Crystal	Symmetry	System	measured	Method	Remark	Result
SrLiSb	P-6m2	-	-	DFT-PBEsol	doubtful	average high-frequency dielectric constant 10.06; directionally averaged long-wavelength refractive index 3.171
CuBC4N4	P-43m	-2.4% biaxial strain in the (001) plane, other dimensions held	-	DFT (LDA)	-	average high-frequency dielectric constant 3.290; directionally averaged long-wavelength refractive index 1.814; n$_e$ − n$_o$ 0.019
SrTiO3	R-3c	-	SrTiO3 (Pm-3m): electronic permittivity 6.2 (from n squared); SrTiO3 (cubic, Pm-3m): refractive index 2.41 (mean index); SrTiO3 (phase not stated): size of the birefringence 0.0024 (single crystal, fully 18O-substituted, approximate low-temperature maximum, under 1.40 kV/cm along [110], rotating analyzer)	DFT-r2SCAN	-	average high-frequency dielectric constant 5.646; directionally averaged long-wavelength refractive index 2.376; n$_e$ − n$_o$ -0.004
ordered AgGaS$_{1.5}$Te$_{0.5}$	#5	-	-	DFT-PBEsol	doubtful	average high-frequency dielectric constant 8.796; directionally averaged long-wavelength refractive index 2.966
Ba1 O6 Pd1 Sr1 Zr1	#216	-	-	DFT-r2SCAN	-	average high-frequency dielectric constant 6.104; directionally averaged long-wavelength refractive index 2.471; n$_e$ − n$_o$ 0.000
MgCu2SiSe4	I-42m	-	-	DFT-PBEsol	doubtful	average high-frequency dielectric constant 8.711; directionally averaged long-wavelength refractive index 2.951
As1 Ba1 I1 Sr1	#160	-	-	DFT-PBEsol	doubtful	average high-frequency dielectric constant 6.398; directionally averaged long-wavelength refractive index 2.529
F2 I2 Pd1 Rb2	#25	-	-	DFT-r2SCAN	doubtful	average high-frequency dielectric constant 3.193; directionally averaged long-wavelength refractive index 1.787
K2OsO2Br3Cl	Fmm2	-	-	DFT-PBEsol	-	average high-frequency dielectric constant 3.371; directionally averaged long-wavelength refractive index 1.836
In2 S1 Se2	#44	-	-	DFT-PBEsol	doubtful	average high-frequency dielectric constant 7.835; directionally averaged long-wavelength refractive index 2.799
I4 Na2 Se1	#139	-	-	AK13	-	average high-frequency dielectric constant 4.099; directionally averaged long-wavelength refractive index 2.025
In2 O6 Ti1 Zn1	#146	-	-	LDA+U	-	average high-frequency dielectric constant 5.246; directionally averaged long-wavelength refractive index 2.291; n$_e$ − n$_o$ -0.112
Mg1 O3 Zn2	#9	-	-	DFT-r2SCAN	-	average high-frequency dielectric constant 3.695; directionally averaged long-wavelength refractive index 1.922
BaSrSn2N4	I-4	+0.5% uniaxial strain along [110]	-	DFT-PBEsol	doubtful	average high-frequency dielectric constant 6.814; directionally averaged long-wavelength refractive index 2.610
Ag1 Ca1 Se4 Sr1 Y1	#10	+1.6% biaxial strain in the (001) plane	-	DFT-PBEsol	doubtful	average high-frequency dielectric constant 7.247; directionally averaged long-wavelength refractive index 2.692
Ge1 N2 Sr1	#122	-	-	DFT-PBEsol	-	average high-frequency dielectric constant 5.813; directionally averaged long-wavelength refractive index 2.411; n$_e$ − n$_o$ -0.119
In1 O4 Sc1 Sr1	#36	-	-	DFT-r2SCAN	-	average high-frequency dielectric constant 4.181; directionally averaged long-wavelength refractive index 2.045
Al2 Mg1 Se4	#111	-	-	DFT (LDA)	-	average high-frequency dielectric constant 5.827; directionally averaged long-wavelength refractive index 2.414; n$_e$ − n$_o$ -0.076
Pb2HfZrO6	Imm2	-	-	PBEsol+U	-	average high-frequency dielectric constant 5.802; directionally averaged long-wavelength refractive index 2.409
At2 Cs2 K2 O1	#139	-	-	DFT-PBEsol	doubtful	average high-frequency dielectric constant 3.429; directionally averaged long-wavelength refractive index 1.852
Cl8 Pb1 Sn3	#8	-	-	DFT-PBEsol	-	average high-frequency dielectric constant 4.695; directionally averaged long-wavelength refractive index 2.167
Ag2PbSnCl6	R3	-	-	DFT-PBEsol	-	average high-frequency dielectric constant 4.697; directionally averaged long-wavelength refractive index 2.167; n$_e$ − n$_o$ -0.058
CdInAlTe4	I-4	-	-	DFT-PBEsol	doubtful	average high-frequency dielectric constant 9.268; orientation-averaged phonon thermal conductivity at 300 K 2.564 W/(m K); phonon thermal conductivity perpendicular to the c-axis at 300 K 2.333 W/(m K); lattice thermal conductivity κ$_L$ along c at 300 K 3.027 W/(m K); average κ$_L$ at 300 K (isotopically pure) 2.596 W/(m K); directionally averaged long-wavelength refractive index 3.044
Li1 Na2 S1 Se3 Ta1	#8	-	-	DFT-PBEsol	-	average high-frequency dielectric constant 2.730; directionally averaged long-wavelength refractive index 1.652
As1 Mg1 P1 Sn1	#24	-	-	DFT-PBEsol	doubtful	average high-frequency dielectric constant 10.63; directionally averaged long-wavelength refractive index 3.260
Ga2 S1 Si1	#122	+2% uniaxial strain along [100], other dimensions held	-	DFT-PBEsol	doubtful	average high-frequency dielectric constant 12.22; directionally averaged long-wavelength refractive index 3.496
ordered Mg$_{0.75}$Zn$_{0.25}$Se	#38	-1% biaxial strain in the (010) plane	-	r2SCAN+D4	-	average high-frequency dielectric constant 4.502; directionally averaged long-wavelength refractive index 2.122
As2 O2 Sr2 Te3	#12	-	-	AK13	doubtful	average high-frequency dielectric constant 14.28; directionally averaged long-wavelength refractive index 3.779
B2 Ga2 O7 Sr1	#155	-	-	DFT-PBEsol	-	average high-frequency dielectric constant 2.700; directionally averaged long-wavelength refractive index 1.643; n$_e$ − n$_o$ -0.046
RbNa2TeH	P4/mmm	-	-	DFT-PBEsol	-	average high-frequency dielectric constant 4.652; directionally averaged long-wavelength refractive index 2.157; n$_e$ − n$_o$ 0.091
Zn4CdS3Te2	P1	-	-	DFT-PBEsol	doubtful	average high-frequency dielectric constant 7.548; directionally averaged long-wavelength refractive index 2.747
ordered Mg$_{0.25}$Cd$_{0.75}$S$_{0.5}$Se$_{0.5}$	#160	at 4.5 GPa	-	r2SCAN+D3(BJ)-ATM	-	average high-frequency dielectric constant 5.429; directionally averaged long-wavelength refractive index 2.330